Computed values

With DFT-r2SCAN, we obtain for As6NiRu (No. 12) an electric field gradient Vzz at Ni of -2.33 ×10²¹ V/m², an EFG asymmetry parameter η at the Ni site of 0.44, a magnitude of e²qQ/h at the Ni site of 9.13 MHz, a Ni NQR frequency ν_NQR (highest line) of 4.71 MHz, an electric field gradient Vzz at Ru of -1.91 ×10²¹ V/m² and an EFG asymmetry parameter η at the Ru site of 0.32.
Calculations on γ-O2Te with DFT-r2SCAN yield an electric field gradient Vzz at Te of -51.4 ×10²¹ V/m² and an EFG asymmetry parameter η at the Te site of 0.44.
Calculations on Ga3NiSn2Y3 (No. 189) with DFT-r2SCAN yield an electric field gradient Vzz at Ga of -6.93 ×10²¹ V/m², an EFG asymmetry parameter η at the Ga site of 0.57, a magnitude of e²qQ/h at the Ga site of 28.6 MHz, a Ga NQR frequency ν_NQR (highest line) of 15.1 MHz, an electric field gradient Vzz at Sn of -18.0 ×10²¹ V/m² and an EFG asymmetry parameter η at the Sn site of 0.00.
With r²SCAN+rVV10, we obtain for Fr6OPo2 (No. 164) an electric field gradient Vzz at Fr of 24.7 ×10²¹ V/m², an EFG asymmetry parameter η at the Fr site of 0.95, an electric field gradient Vzz at Po of -0.90 ×10²¹ V/m², an EFG asymmetry parameter η at the Po site of 0.00, an electric field gradient Vzz at O of 1.24 ×10²¹ V/m² and an EFG asymmetry parameter η at the O site of 0.00.
Calculations on Cu2Pt5Rh (No. 55) with DFT-r2SCAN yield an electric field gradient Vzz at Cu of -0.13 ×10²¹ V/m², an EFG asymmetry parameter η at the Cu site of 0.27, a magnitude of e²qQ/h at the Cu site of 0.710 MHz and a Cu NQR frequency ν_NQR (highest line) of 0.359 MHz.
With DFT-r2SCAN, we obtain for Ga2NbZn (No. 123) an electric field gradient Vzz at Nb of 0.94 ×10²¹ V/m², an EFG asymmetry parameter η at the Nb site of 0.00, a magnitude of e²qQ/h at the Nb site of 7.28 MHz, a Nb NQR frequency ν_NQR (highest line) of 1.21 MHz, an electric field gradient Vzz at Zn of 4.25 ×10²¹ V/m² and an EFG asymmetry parameter η at the Zn site of 0.00.
Calculations on GeSc4Se3 (No. 65) with DFT-r2SCAN yield an electric field gradient Vzz at Ge of -0.48 ×10²¹ V/m², an EFG asymmetry parameter η at the Ge site of 0.11, a magnitude of e²qQ/h at the Ge site of 2.27 MHz and a Ge NQR frequency ν_NQR (highest line) of 0.378 MHz.
With DFT-r2SCAN, we obtain for Co4CrHf (No. 216) an electric field gradient Vzz at Hf of 0.00 ×10²¹ V/m², an electric field gradient Vzz at Cr of 0.00 ×10²¹ V/m², an electric field gradient Vzz at Co of -1.83 ×10²¹ V/m², an EFG asymmetry parameter η at the Co site of 0.00, a magnitude of e²qQ/h at the Co site of 18.6 MHz and a Co NQR frequency ν_NQR (highest line) of 3.98 MHz.
With r²SCAN+rVV10, we obtain for AgC2N2H4S (P-1) an electric field gradient Vzz at Ag of -17.3 ×10²¹ V/m², an EFG asymmetry parameter η at the Ag site of 0.19, an electric field gradient Vzz at S of 20.2 ×10²¹ V/m², an EFG asymmetry parameter η at the S site of 0.07, a magnitude of e²qQ/h at the S site of 33.8 MHz and a S NQR frequency ν_NQR (highest line) of 16.9 MHz.
Calculations on C18H15CrNO3 (No. 2) with r²SCAN+rVV10 yield an electric field gradient Vzz at N of -9.66 ×10²¹ V/m², an EFG asymmetry parameter η at the N site of 0.27, a magnitude of e²qQ/h at the N site of 4.78 MHz, a N NQR frequency ν_NQR (highest line) of 3.90 MHz, an electric field gradient Vzz at Cr of 3.53 ×10²¹ V/m² and an EFG asymmetry parameter η at the Cr site of 0.03.
With DFT-r2SCAN, we obtain for CuTe2V (No. 11) an electric field gradient Vzz at Cu of 1.56 ×10²¹ V/m², an EFG asymmetry parameter η at the Cu site of 0.63, a magnitude of e²qQ/h at the Cu site of 8.29 MHz, a Cu NQR frequency ν_NQR (highest line) of 4.41 MHz, an electric field gradient Vzz at V of 1.80 ×10²¹ V/m² and an EFG asymmetry parameter η at the V site of 0.73.
Calculations on Ag2O6RuSr2 (No. 12) with DFT-r2SCAN yield an electric field gradient Vzz at Ru of 13.8 ×10²¹ V/m², an EFG asymmetry parameter η at the Ru site of 0.69, a magnitude of e²qQ/h at the Ru site of 153 MHz and a Ru NQR frequency ν_NQR (highest line) of 42.6 MHz.
With DFT-r2SCAN, we obtain for Mo3Nb3Ta2 (No. 71) an electric field gradient Vzz at Ta of -4.04 ×10²¹ V/m², an EFG asymmetry parameter η at the Ta site of 0.18, a magnitude of e²qQ/h at the Ta site of 310 MHz and a Ta NQR frequency ν_NQR (highest line) of 66.2 MHz.
Calculations on Cu2SnY2 (No. 65) with DFT-r2SCAN yield an electric field gradient Vzz at Y of -1.33 ×10²¹ V/m², an EFG asymmetry parameter η at the Y site of 0.01, an electric field gradient Vzz at Cu of 5.79 ×10²¹ V/m², an EFG asymmetry parameter η at the Cu site of 0.62, a magnitude of e²qQ/h at the Cu site of 30.8 MHz and a Cu NQR frequency ν_NQR (highest line) of 16.4 MHz.
Calculations on BPd3Y (No. 99) with DFT-r2SCAN yield an electric field gradient Vzz at Y of -0.13 ×10²¹ V/m², an EFG asymmetry parameter η at the Y site of 0.00, an electric field gradient Vzz at B of -0.70 ×10²¹ V/m², an EFG asymmetry parameter η at the B site of 0.00, a magnitude of e²qQ/h at the B site of 0.686 MHz and a B NQR frequency ν_NQR (highest line) of 0.343 MHz.
Calculations on FrBaPSe4 (P21/m) with r²SCAN+rVV10 yield an electric field gradient Vzz at Fr of -16.1 ×10²¹ V/m², an EFG asymmetry parameter η at the Fr site of 0.56, an electric field gradient Vzz at Ba of -6.16 ×10²¹ V/m², an EFG asymmetry parameter η at the Ba site of 0.50, a magnitude of e²qQ/h at the Ba site of 35.2 MHz and a Ba NQR frequency ν_NQR (highest line) of 18.3 MHz.